| Crystal | System | Functional | Remark | net Bader charge on the lower RuAl per unit interface area [e/nm²] | Electrons lost per unit area by the TaN (Bader analysis, negative if gained) [e/nm²] | net Bader charge per area of the upper RuAl [e/nm²] |
|---|---|---|---|---|---|---|
| 3 atomic layers of Ta-terminated rocksalt TaN(111) between CsCl-type RuAl(110) leads | bottom-to-top order, 8:12:8 commensurate interface supercell (surface cells per layer), max. strain 3%, layer-to-layer twist of close-packed rows 7°, then 7° | r2SCAN | an idealized interface | -4.0 | 7.9 | -4.0 |